Crystal & lab value & Method & Remark & Result \\
\hline
P6_3/mmc BaAgSb (10-10) deposited on Fm-3m MgO (100) & - & r2SCAN+rVV10 with HSE06 band edges & - & valence band offset Ev(BaAgSb) − Ev(MgO) 3.38 eV; conduction band offset Ec(BaAgSb) − Ec(MgO) -2.96 eV \\
Immm Sr2PdO3 (001) deposited on Pm-3m BaSnO3 (110) & - & r2SCAN+rVV10 with HSE06 band edges & - & valence band offset Ev(Sr2PdO3) − Ev(BaSnO3) 1.90 eV; conduction band offset Ec(Sr2PdO3) − Ec(BaSnO3) 1.35 eV \\
P6_3/mmc BN (0001) deposited on P6_3/mmc WS2 (0001) & - & r2SCAN+rVV10 with HSE06 band edges & - & valence band offset Ev(BN) − Ev(WS2) -0.761 eV; conduction band offset Ec(BN) − Ec(WS2) 3.25 eV \\
P6_3mc ZnS (0001)B [4H polytype] deposited on F-43m AlP (111)A & - & r2SCAN+rVV10 with HSE06 band edges & - & valence band offset Ev(ZnS) − Ev(AlP) -0.237 eV; conduction band offset Ec(ZnS) − Ec(AlP) 0.940 eV \\
P3_121 Te (10-10) deposited on P-42_1m BaSe3 (100) & - & r2SCAN+rVV10 with HSE06 band edges & - & valence band offset Ev(Te) − Ev(BaSe3) 1.11 eV; conduction band offset Ec(Te) − Ec(BaSe3) -0.331 eV \\
P213 ZrOS(110) on F-43m ZnSe(110) & - & r2SCAN+rVV10 with HSE06 band edges & - & valence band offset Ev(ZrOS) − Ev(ZnSe) -1.27 eV; conduction band offset Ec(ZrOS) − Ec(ZnSe) -0.132 eV \\
C2/m MnPS3 (001) deposited on Pnma GdAlO3 (110) & - & r2SCAN+rVV10 with HSE06 band edges & 4f levels left out & valence band offset Ev(MnPS3) − Ev(GdAlO3) 0.142 eV; conduction band offset Ec(MnPS3) − Ec(GdAlO3) -3.71 eV \\
Fm-3m BaSe (100) deposited on Fd-3m Si (111) & - & r2SCAN+rVV10 with HSE06 band edges & - & valence band offset Ev(BaSe) − Ev(Si) -1.66 eV; conduction band offset Ec(BaSe) − Ec(Si) -0.108 eV \\
R-3c GaBO3 (10-11) deposited on P4_2/mnm SnO2 (100) & - & r2SCAN+rVV10 with HSE06 band edges & - & valence band offset Ev(GaBO3) − Ev(SnO2) -0.258 eV; conduction band offset Ec(GaBO3) − Ec(SnO2) 3.20 eV \\
Fddd Sc2S3(001) on Fd-3m Ca2Nb2O7(110) & - & r2SCAN+rVV10 with HSE06 band edges & - & valence band offset Ev(Sc2S3) − Ev(Ca2Nb2O7) 0.889 eV; conduction band offset Ec(Sc2S3) − Ec(Ca2Nb2O7) -0.106 eV \\
Fm-3m PbS (100) deposited on Cmme Pb2OClF (001), coincidence cell 2 & - & r2SCAN+rVV10 with HSE06 band edges & - & valence band offset Ev(PbS) − Ev(Pb2OClF) 2.37 eV; conduction band offset Ec(PbS) − Ec(Pb2OClF) -0.525 eV \\
Pnma BaCeO3 (101) deposited on Fd-3m Si (100) & - & r2SCAN+rVV10 with HSE06 band edges & - & valence band offset Ev(BaCeO3) − Ev(Si) -2.18 eV; conduction band offset Ec(BaCeO3) − Ec(Si) 0.603 eV \\
P-4m2 AlInAs2 (100) [zincblende (110)] deposited on Fd-3m ZnGa2O4 (110), coincidence cell 2 & - & r2SCAN+rVV10 with HSE06 band edges & - & valence band offset Ev(AlInAs2) − Ev(ZnGa2O4) 3.15 eV; conduction band offset Ec(AlInAs2) − Ec(ZnGa2O4) 0.130 eV \\
P-4m2 Ga2AsP (001) [zincblende (100)] deposited on C2/c Y2MoO6 (100) & - & r2SCAN+rVV10 with HSE06 band edges & - & valence band offset Ev(Ga2AsP) − Ev(Y2MoO6) 2.68 eV; conduction band offset Ec(Ga2AsP) − Ec(Y2MoO6) 1.11 eV \\
R-3m RbHoO2 (0001) deposited on Pbcm TlF (001) & - & r2SCAN+rVV10 with HSE06 band edges & 4f levels left out & valence band offset Ev(RbHoO2) − Ev(TlF) 2.80 eV; conduction band offset Ec(RbHoO2) − Ec(TlF) 4.37 eV \\
R-3c RhF3 (10-14) deposited on F-43m GaAs (110) & - & r2SCAN+rVV10 with HSE06 band edges & - & valence band offset Ev(RhF3) − Ev(GaAs) -1.21 eV; conduction band offset Ec(RhF3) − Ec(GaAs) 0.688 eV \\
F-43m ZnSe (110) deposited on Fm-3m Cs2PtCl6 (110) & - & r2SCAN+rVV10 with HSE06 band edges & - & valence band offset Ev(ZnSe) − Ev(Cs2PtCl6) 1.61 eV; conduction band offset Ec(ZnSe) − Ec(Cs2PtCl6) 0.793 eV \\
F-43m InP (100) deposited on Pnma CuSbS2 (001) & - & r2SCAN+rVV10 with HSE06 band edges & - & valence band offset Ev(InP) − Ev(CuSbS2) 0.226 eV; conduction band offset Ec(InP) − Ec(CuSbS2) -0.0317 eV \\
I-42d ZnSnAs2 (110) deposited on Pnma CaH2 (100) & - & r2SCAN+rVV10 with HSE06 band edges & - & valence band offset Ev(ZnSnAs2) − Ev(CaH2) 1.86 eV; conduction band offset Ec(ZnSnAs2) − Ec(CaH2) -1.62 eV \\
Fm-3m SnTe (100) deposited on Fm-3m KBr (100) & - & r2SCAN+rVV10 with HSE06 band edges & - & valence band offset Ev(SnTe) − Ev(KBr) 3.22 eV; conduction band offset Ec(SnTe) − Ec(KBr) -2.04 eV \\
P6_3mc ZnO (11-20) deposited on Fd-3m Si (100) & the interface of ZnO with Si: valence band offset = 3.37 eV (Si's edge is the higher, film, B-doped hydrogenated microcrystalline Si on Al-doped ZnO, corrected for band bending, hard X-ray photoelectron spectroscopy) & r2SCAN+rVV10 with HSE06 band edges & - & valence band offset Ev(ZnO) − Ev(Si) -2.11 eV; conduction band offset Ec(ZnO) − Ec(Si) -0.708 eV \\
Cmcm Ca3VN3 (010) deposited on P-3m1 Sm2O2S (0001) & - & r2SCAN+rVV10 with HSE06 band edges & 4f levels left out & valence band offset Ev(Ca3VN3) − Ev(Sm2O2S) 1.58 eV; conduction band offset Ec(Ca3VN3) − Ec(Sm2O2S) -0.450 eV \\
F-43m CdS (111)A deposited on P-3m1 Ge2Sb2Te5 (0001) & - & r2SCAN+rVV10 with HSE06 band edges & - & valence band offset Ev(CdS) − Ev(Ge2Sb2Te5) -0.796 eV; conduction band offset Ec(CdS) − Ec(Ge2Sb2Te5) 0.981 eV \\
C2/m ZnV2O6(001) on F-43m SiGe(110) & - & r2SCAN+rVV10 with HSE06 band edges & - & valence band offset Ev(ZnV2O6) − Ev(SiGe) -2.86 eV; conduction band offset Ec(ZnV2O6) − Ec(SiGe) -0.283 eV \\
P-4m2 InGaP2(112) [zincblende (110)] on P63/mmc LaSeF(10-12) & - & r2SCAN+rVV10 with HSE06 band edges & - & valence band offset Ev(InGaP2) − Ev(LaSeF) 0.937 eV; conduction band offset Ec(InGaP2) − Ec(LaSeF) 0.270 eV \\
R-3 NaBiO3 (0001) deposited on Pmc2_1 InGaN2 (010) [wurtzite (10-10)] & - & r2SCAN+rVV10 with HSE06 band edges & - & valence band offset Ev(NaBiO3) − Ev(InGaN2) -2.28 eV; conduction band offset Ec(NaBiO3) − Ec(InGaN2) -1.24 eV \\
I4/mmm Sr2ZnN2(110) on Fd-3m Ge(111), fit 3 & - & r2SCAN+rVV10 with HSE06 band edges & - & valence band offset Ev(Sr2ZnN2) − Ev(Ge) -1.34 eV; conduction band offset Ec(Sr2ZnN2) − Ec(Ge) -0.390 eV \\
F-43m LiZnP (110) deposited on Fd-3m MgAl2O4 (110) & - & r2SCAN+rVV10 with HSE06 band edges & - & valence band offset Ev(LiZnP) − Ev(MgAl2O4) 3.88 eV; conduction band offset Ec(LiZnP) − Ec(MgAl2O4) -1.54 eV \\
F-43m ZnS (110) deposited on R-3c Ga2O3 (01-12) & - & r2SCAN+rVV10 with HSE06 band edges & - & valence band offset Ev(ZnS) − Ev(Ga2O3) 1.97 eV; conduction band offset Ec(ZnS) − Ec(Ga2O3) 0.738 eV \\
P3_121 Te (10-10) deposited on R-3m Ba3V2O8 (01-15) & - & r2SCAN+rVV10 with HSE06 band edges & - & valence band offset Ev(Te) − Ev(Ba3V2O8) 2.95 eV; conduction band offset Ec(Te) − Ec(Ba3V2O8) -1.98 eV \\
Fddd BaAu2P4 (111) deposited on Pnma Sb2S3 (100) & - & r2SCAN+rVV10 with HSE06 band edges & - & valence band offset Ev(BaAu2P4) − Ev(Sb2S3) 1.04 eV; conduction band offset Ec(BaAu2P4) − Ec(Sb2S3) 0.0235 eV \\
R-3m LiRhO2(10-14) on Fm-3m GeTe(100) & - & r2SCAN+rVV10 with HSE06 band edges & - & valence band offset Ev(LiRhO2) − Ev(GeTe) -1.42 eV; conduction band offset Ec(LiRhO2) − Ec(GeTe) 1.68 eV \\